hydroxylated monoclinic HfO2(-111), with 2.3 terminal OH, 2.3 bridging OH and 2.3 H2O per nm², Mg atom (in C5H5Mg; bonded to 5 C, and to 3 O of the surface) of the adsorbed product of the step O-H* + MgCp2 → O-Mg(C5H5)* + CpH, coverage 0.76 per nm² / r²SCAN+rVV10 (remark: the product may have lower forms) / length of the shortest magnesium–carbon bond: 2.40 Å / Mg-C bond length (max): 2.48 Å / minimum Mg–O bond distance to the substrate: 1.94 Å / max. Mg-O bond length (adsorbate-substrate): 2.17 Å / perpendicular height above the outermost heavy atom of the adsorbate-free substrate: 0.4 Å